pseudomorphic Rh on bare θ-TaN(0001), ending in Ta (3 monolayers) was studied in r2SCAN+rVV10 (remark: the slab's magnetism may be an artefact), where its vacuum level relative to the Fermi level equals 4.73 eV, its min. distance, first deposited layer to substrate tantalum atoms equals 2.70 Å, its Bader charge per atom in the first layer equals -0.51 e, its layer-resolved Hirshfeld spin moment per atom of the top layer, absolute value equals 1.48 μ_B and its first moment of the top layer's d-projected DOS relative to E_F equals -1.67 eV.
Within r2SCAN-D4//ωB97X-D3(BJ), the gas-phase formation of MoO₂(SiCl₃)Br and HBr from MoO₂Br₂ and SiHCl₃ by silylation (remark: not checked against measurements) is found to have an enthalpic barrier at 298 K from infinitely separated reactants along the singlet reaction path of 165.4 kJ mol⁻¹.
Within scalar-relativistic r2SCAN, a two-atom system of uncharged Co and Hg in free space (lowest-lying electronic state obtained) is found to have an ε_HOMO(R = 0.35 Å) of -1.80 eV, an ε_HOMO(R = 0.4 Å) of -2.34 eV, an ε_HOMO(R = 0.45 Å) of -3.00 eV, an ε_HOMO(R = 0.5 Å) of -4.57 eV, an ε_HOMO(R = 0.6 Å) of -5.54 eV and an ε_HOMO(R = 0.7 Å) of -5.12 eV.
W(NtBu)2(NMe2)2 adsorbed on fluorinated monoclinic HfO2(-111), with 18.3 F per nm² (adsorbed as the whole molecule, 0.57 per square nanometre) was studied in HSE06-D3//r2SCAN+rVV10 (remark: not checked against measurements; the surface is metastable, as it has a lower form; a bond of the surface opens), where its adsorption energy (negative if bound) equals -1.60 eV.
subsurface interstitial H under the Co/Si-terminated CoSi(100) surface (the most weakly bound atom of an adsorbed layer of 10.3 H atoms/nm² (8 per cell), with the others left on the surface, most stable site up to 2.15 Å deep) was studied in rev-vdW-DF2 (remark: metastable, as a structure with two adatoms bonded lies lower), where its frozen-host frequency of the lowest-lying of the three vibrational modes of the hydrogen atom equals 908 1/cm, its middle of the three vibrational frequencies of H (host atoms fixed) equals 1086 1/cm and its H local vibrational mode (LVM) frequency, highest of three, host frozen equals 1356 1/cm.
The reaction [C2H6N]* + Hf(MeCp)2Me(OMe) → Me* + [C2H6N]Hf(MeCp)2(OMe) (Hf(MeCp)2Me(OMe) = methoxo(methyl)bis(methylcyclopentadienyl)hafnium) at a full inhibitor layer of bis(dimethylamino)dimethylsilane (bound by SiMe2(NMe2)2 → SiC4H12N* + C2H6N*; 1.3 per nm²) on clean W(110) surface (1.48 nm² supercell, gas pressure 10 Pa) was studied in transition-state theory on r2SCAN+rVV10 (remark: not checked against measurements; from a constrained structure, not a true saddle; with estimated vibrations), where its log10 A (s⁻¹), reaction from the adsorbed state, 250 °C equals 9.7 and its common logarithm of the forward reaction rate coefficient (per second, from the adsorbed state) at 250 °C equals -14.6.
Re on Ge's site in diamond-cubic Ge (Fd-3m) (net spin 1 μB at charge 0 and 0 μB at charge -1) was studied in DFT-HSE06 (remark: from an extrapolated curve; such barriers missed their lab check, and real ones can be far lower), where its height of the crossing point above the initial-state minimum in the configuration coordinate diagram, hole capture at q = -1 equals 0.02 eV.
Within HSEsol, La_Zr in zircon-type ZrSiO₄ (charge-state-specific ground-state geometry) (remark: the supercell may bias an open shell's anisotropy; not checked against measurements) is found to have a biaxial strain coefficient of the formation energy, (001) plane, tensile strain positive, charge state q = 0 of -298 meV/%, a strain sensitivity of the defect formation energy under [100] uniaxial tensile stress, signed minimum over orientations (q = 0) of -157 meV/% and a maximum ∂E_form/∂ε over orientations, uniaxial tension along [100] with lateral relaxation, charge state 0 of -125 meV/%.
The Hᵢ-Ti_Hf complex in monoclinic ordered Hf₀.₅Zr₀.₅O₂ (Pc, no. 7) (atomically ordered alloy, global-minimum geometry for each charge state q) was studied in DFT-r2SCAN (remark: not checked against measurements), where its (+/0) defect level above the top of the valence band equals 2.94 eV, its rate of change with pressure of E_T − E_V for the (+1/0) level equals 18 meV/GPa and its pressure coefficient of E_C − ε(+1/0) equals -5 meV/GPa.
charge-compensated Y/Ge co-doped polar orthorhombic ZrO₂ (Pca2_1) with Y on 6.25% and Ge on 3.12% of cation sites and vacancies on 1.56% of O sites (stress-free, one Zr₂₉Y₂GeO₆₃ SQS, monodomain, 1 = long axis, 3 = polarization direction with fluorite as the nonpolar reference) was studied in DFT-HSE06 (remark: not checked against measurements), where its piezoelectric constant e31 equals -1.15 C/m2, its piezoelectric constant e32 equals -1.34 C/m2, its piezoelectric constant e15 equals -0.05 C/m2 and its piezoelectric constant e24 equals 0.70 C/m2.
Within PBEsol on r2SCAN geometries, Rb interstitial in a-InGaZnO₄ (q = +1 e, Fermi level in mid-gap, arithmetic mean over the global-minimum sites of the cells) (remark: not checked against measurements; a learned potential made the glass) is found to have a solution energy relative to bulk Rb of -2.24 eV and a solution energy relative to a free Rb atom of -3.07 eV.
Within HSE06 on r2SCAN+rVV10 geometries, Zr-substituted brookite TiO₂ (4 Zr replacing Ti per 8 formula units) (one special quasirandom structure, stress-free, space group P1) (remark: not checked against measurements; the brookite cell is partly reconstructed; the brookite cell's phonons weren't tested) is found to have a calculated band gap of 4.5 eV.